| Formula | Case | Theory | Remark | TS bond length of the reacting H–C pair [angstrom] | TS bond length of the reacting Hf–O pair [angstrom] | TS bond length of the reacting O–H pair [angstrom] | TS bond length of the reacting Hf–C pair [angstrom] |
|---|---|---|---|---|---|---|---|
| amorphous HfO2 film surface with an areal OH density of 6.7/nm² | reaction O-H* + Hf(MeCp)2Me(OMe) → O-Hf(MeCp)2(OMe)* + CH4 (Hf(MeCp)2Me(OMe) = methoxo(methyl)bis(methylcyclopentadienyl)hafnium) at a full inhibitor layer of ethanol (bound by EtOH + OH* → C2H5O* + H2O; 5.9 per nm²), 1.19 nm² cell | r²SCAN+rVV10 | a surface atom is drawn up, over an unknown barrier; an unconfirmed saddle; one patch of a glass that a learned potential made | 1.50 | 2.24 | 1.15 | 2.56 |